Hg2Tl7 (C2/m) by Meep, on r2SCAN => contrast for dense lines and spaces on the mask 94.6 %, best focus (BF) difference between two pitches on the photomask 19.2 nm
Ag2MgGeS4 (I-4), temperature: 300 by Boltzmann equation in PET-MAD, on a structure that the potential relaxed and DFT didn't => coherence (tunnelling) conductivity normalised to total κ_L at 300 K (BTE, MLIP force constants) 20.69 %, relative contribution of four-phonon processes to the scattering of heat-carrying modes at 300 K, from the Boltzmann transport equation with a machine-learned potential 27.9 %, phonon mean free path at 50% cumulative lattice thermal conductivity at 300 K (BTE, machine-learning potential) 10.2 nm, MLIP lattice thermal conductivity in the a direction at 300 K from the phonon BTE 0.75 W m-1 K-1, κ_L along b at 300 K (BTE, MLIP) 0.75 W m-1 K-1, lattice thermal conductivity along [001] at 300 K obtained by solving the BTE with MLIP force constants 0.67 W m-1 K-1
Ag3TiTe4 (Cmmm) by r2SCAN+rVV10 => modulus of elasticity in shear 17 GPa, Young's modulus of elasticity 46 GPa
Ca2Si3O8 (C2/m) by DD-RSH-CAM => calculated lowest direct band-to-band transition energy minus band gap in DD-RSH-CAM 0.30 eV
K2PbO3 (Cmc21) by r2SCANh => ΔE_f -1.34 eV per atom
Ca2AgCoN2 (Pmmm) by DFT-r2SCAN => calculated VBM–CBM gap 0.39 eV
zinc-blende GaBi (F-43m) by r2SCAN+rVV10, with independent particles => 365 nm k value of the film 2.92, thin-film refractive index (n) at λ = 365 nm 3.95
Ag2CdSiO4 (I-4) by DFT-r2SCAN => volume 13.3 Å³/atom